Crystal; Symmetry; Case; Theory; Remark; Result
an extra Sb atom in amorphous Ta50C25N25; -; relaxed from the largest voids, mean over sites; PBEsol on r2SCAN geometries; "not checked against measurements; a learned potential made the glass"; incorporation energy with respect to bulk Sb 1.67 eV
hexagonal AlTi2N; P63/mmc; Sb-for-Al substitution; r2SCAN; not checked against measurements; dissolution energy of Sb with elemental bulk Sb and Al as reference states 0.08 eV
Ni2Si; Pnma; Cd on Si's site; optB86b-vdW on r2SCAN geometries; not checked against measurements; dissolution energy of Cd with elemental bulk Cd and Si as reference states 2.03 eV
cubic TaC; Fm-3m; Ga-for-Ta substitution; PBEsol on r2SCAN geometries; not checked against measurements; dissolution energy of Ga with elemental bulk Ga and Ta as reference states 3.91 eV
single interstitial Ir atom in a-Si4O5N2; -; q = 0, average of the lowest-energy sites of the cells; r2SCAN+rVV10 on r2SCAN geometries; "not checked against measurements; a learned potential made the glass"; "incorporation energy with respect to bulk Ir 2.49 eV; solution energy relative to an isolated Ir atom -5.09 eV"
tetragonal MoSi2; I4/mmm; V_Si–H complex, H adjacent to 1 Mo and 4 Si, including the cost of creating the Si vacancy, relative to gas-phase H2 and pure silicon; RPBE on rescaled r2SCAN geometries; "not checked against measurements; vacancy energies converge slowly with the cell's size in this crystal"; "solution energy without ZPE correction 1.97 eV; solution energy E_sol with r²SCAN ZPE 1.99 eV"
trigonal W2C; P-31m; interstitial F atom, lowest-energy site, F coordinated by 8 C and 6 W, F from HF with H2 as by-product; r2SCAN; not checked against measurements; "solution energy without ZPE correction 2.74 eV; E_sol (with ZPE) 2.66 eV"
hexagonal AlTi2C; P63/mmc; interstitial Be atom; PBEsol on r2SCAN geometries; not checked against measurements; E_sol(Be) vs. bulk Be 0.36 eV